DFT results

* Mn9PtFe2 [P4/mmm], uniaxial [100] strain of -3%: SevenNet-0 (machine-learned potential) E(ε) − E(0) 1.147 meV/atom, uniaxial stress (tension positive) -1.016 GPa
* Zn2CdTe3 [I-4m2], sheared by +3% between the [001] and [110] axes: Stillinger-Weber (force field) E(ε) − E(0) 1.873 meV/atom, shear stress component 0.695 GPa
* Cu2CdSnO4 [C2/m], +1.5% biaxial strain in the (001) plane, other dimensions held: r2SCAN meta-GGA E(ε) − E(0) 6.163 meV/atom, average in-plane stress (tensile positive) 4.869 GPa
* SnSe2, sheet, +1.2% biaxial strain in its plane: revPBE E(ε) − E(0) 2.425 meV/atom, average in-plane stress (tensile positive) 0.799 N/m
* ZrS2 [P-3m1], -1.5% biaxial strain in the (0001) plane, other dimensions held: PET-OMat-S+D3(BJ) (machine-learned potential) E(ε) − E(0) 4.602 meV/atom, average in-plane stress (tensile positive) -2.367 GPa
* SnZrS2Se2 [Pm], +3.6% equibiaxial strain in (100): PBE+D3(BJ) E(ε) − E(0) 18.66 meV/atom, average in-plane stress (tensile positive) 3.467 GPa
* K3TeF [Pm-3m], -1.2% equibiaxial strain in (001): PET-OMat-S (machine-learned potential) E(ε) − E(0) 1.282 meV/atom, average in-plane stress (tensile positive) -0.583 GPa
* CdPbS2 [Cm], uniaxial [001] strain of -1.5%: PET-OMat-S (machine-learned potential) E(ε) − E(0) 0.948 meV/atom, uniaxial stress (tension positive) -0.860 GPa
* TiZrBa2O6 [P4/mmm], -2.25% equibiaxial strain in (001): MACE-MPA-0 (machine-learned potential) E(ε) − E(0) 15.30 meV/atom, average in-plane stress (tensile positive) -8.069 GPa
* Cd3Zn3Se2Te4 [P3m1], +3% uniaxial strain along [1-100]: Stillinger-Weber (force field) E(ε) − E(0) 4.972 meV/atom, uniaxial stress (tension positive) 1.889 GPa
* CdZn4S5 [R3m], +2.4% biaxial strain in the (0001) plane, other dimensions held: Stillinger-Weber (force field) E(ε) − E(0) 13.93 meV/atom, average in-plane stress (tensile positive) 4.446 GPa
* NbTa3HfC5 [I4mm], +0.75% equibiaxial strain in (100): SevenNet-l3i5 (machine-learned potential) E(ε) − E(0) 2.153 meV/atom, average in-plane stress (tensile positive) 3.954 GPa
* Ti2SrBaO6 [P4mm], +3% equibiaxial strain in (001): rigid-ion Morse (force field) (remark: doubtful) E(ε) − E(0) 14.76 meV/atom, average in-plane stress (tensile positive) 6.031 GPa
* α-quartz SiO2 [P3_121], -3% equibiaxial strain in (0001): PET-OMat-S (machine-learned potential) E(ε) − E(0) 7.265 meV/atom, average in-plane stress (tensile positive) -2.994 GPa
* Sc4InN5 [C2/m], -1.6% biaxial strain in the (001) plane: GGA-PBE (remark: doubtful) E(ε) − E(0) 8.203 meV/atom
* Ta5ZrC6 [P2/m], -3% biaxial (001) strain at constant perpendicular cell length: PET-OMAD-S (machine-learned potential) E(ε) − E(0) 43.96 meV/atom, average in-plane stress (tensile positive) -22.23 GPa
* ZnRhY2 [P4/mmm], -1.5% equibiaxial strain in (001): MACE-MPA-0 (machine-learned potential) E(ε) − E(0) 3.719 meV/atom, average in-plane stress (tensile positive) -1.793 GPa
* chalcopyrite GaInP2, +3% equibiaxial strain in (001): GFN1-xTB (tight binding) E(ε) − E(0) 12.39 meV/atom, average in-plane stress (tensile positive) 2.687 GPa
* ZrCaO3 [Cm], -0.8% equibiaxial strain in (010): r2SCAN meta-GGA E(ε) − E(0) 0.985 meV/atom, average in-plane stress (tensile positive) -1.429 GPa
* tetragonal AgI, +3% equibiaxial strain in (001): SevenNet-0+D3(BJ) (machine-learned potential) E(ε) − E(0) 1.653 meV/atom, average in-plane stress (tensile positive) 0.264 GPa
* SnF2 [P41212], +1.6% uniaxial strain along [100]: WC (remark: doubtful: it includes the strain energy of another functional's geometry) E(ε) − E(0) 2.279 meV/atom
* Al3P2As [Imm2], +1.6% biaxial strain in the (001) plane: GFN1-xTB (tight binding) E(ε) − E(0) 3.137 meV/atom, average in-plane stress (tensile positive) 1.432 GPa
* GaIn2PAs2 [Imm2], +1.5% equibiaxial strain in (100): r2SCAN meta-GGA E(ε) − E(0) 4.693 meV/atom, average in-plane stress (tensile positive) 1.965 GPa
* alpha-GeTe [R3m], +2.25% biaxial (0001) strain at constant perpendicular cell length: DFT-LDA E(ε) − E(0) 9.715 meV/atom, average in-plane stress (tensile positive) 2.800 GPa